DFT results

HSE predicts that a B interstitial defect in baddeleyite-type hafnium dioxide (charge 0, spin 1/2, about C1 symmetry, nucleus: O with 1 B at 1.50 Å and 3 Hf at 2.11 to 2.35 Å, 1.5 Å from the atom with the most spin) (remark: this charge is never the stable one) has a ¹⁷O hyperfine coupling (Axx + Ayy + Azz)/3 of -25.7 MHz, a uniaxial hyperfine constant b of the oxygen-17 nucleus (A∥ = a + 2b) of -10.2 MHz, a ∫(ρ↑ − ρ↓) dV over the atom's Voronoi cell of 0.073 electrons, an atomic s spin population ρs (PAW sphere) of 0.003 electrons and a p-orbital spin population in the atom's PAW sphere of 0.036 electrons.

DD-PBE0 on HSE06 geometries gives Mg substituting for Al neighboring the O vacancy in α-aluminium oxide (charge 0, spin 1/2, about C1 symmetry, nucleus: O with 4 Al at 1.87 to 1.98 Å, 3.26 Å from the atom with the most spin) a ¹⁷O hyperfine coupling (Axx + Ayy + Azz)/3 of -31.5 MHz, a uniaxial hyperfine constant b of the oxygen-17 nucleus (A∥ = a + 2b) of -5.54 MHz, a quadrupolar coupling constant χ of oxygen-17 of 2.54 MHz and a ∫(ρ↑ − ρ↓) dV over the atom's Voronoi cell of 0.046 electrons.

HSE gives As substituting for Si neighboring a F interstitial defect in low quartz (silicon(IV) oxide) (charge +1, spin 1/2, about C1 symmetry, nucleus: O with 2 Si at 1.65 Å, 1.93 Å from the atom with the most spin) a ¹⁷O hyperfine coupling (Axx + Ayy + Azz)/3 of -118 MHz, a uniaxial hyperfine constant b of the oxygen-17 nucleus (A∥ = a + 2b) of -69.0 MHz, a quadrupolar coupling constant χ of oxygen-17 of 7.40 MHz, an asymmetry parameter η of 0.18, a ∫(ρ↑ − ρ↓) dV over the atom's Voronoi cell of 0.404 electrons and an atomic s spin population ρs (PAW sphere) of 0.017 electrons.